## amorphous SiO2 surface with an OH density of 4.1 nm⁻², reaction O-H* + Hf(NMe2)4 → O-Hf(NMe2)3* + HNMe2 (Hf(NMe2)4 = tetrakis(dimethylamido)hafnium) at a full inhibitor layer of butyltrihydroxysilane (bound by Si(nBu)(OH)3 + H* → SiC4H11O2* + H2O; 2.8 per nm²), 1.45 nm² cell, gas at 10 Pa
transition-state theory on r2SCAN+rVV10 results
remark: not checked against measurements; an unconfirmed saddle; one patch of a glass that a learned potential made; the separated products may be too high; the slab has a lower form; with estimated vibrations
log10(r_net / s⁻¹) per site at 150 °C, competing reactions neglected: -2.0
log10(r_net / s⁻¹) per site at 250 °C, competing reactions neglected: -2.7
log10(r_net / s⁻¹) per site at 350 °C, competing reactions neglected: -3.1